Calculated properties

HfO$_{2}$(001) (monoclinic, fluorinated, bridging F: 7.6 nm⁻²), surface Hf atom (bonded to 4 O and 2 F, and to Cl of the adsorbate; 0.9 Å below the adsorbate-free surface's top heavy atom) beside reacted HCl (split into Cl (on Hf) and H (on O)), coverage = 0.95/nm2 / PBEsol ΔSCF on r²SCAN+rVV10 geometries (remark: its lab check passed, but had no case like this; one of several forms of this termination; the surface is metastable, as it has a lower form; its calibration, in a metal, may not carry over; other products may be lower; less sure for a transition metal in a compound) / BE(Hf 4f7/2) relative to E$_{vac}$ of the surface prior to adsorption (single-line experimental calibration): 22.61 eV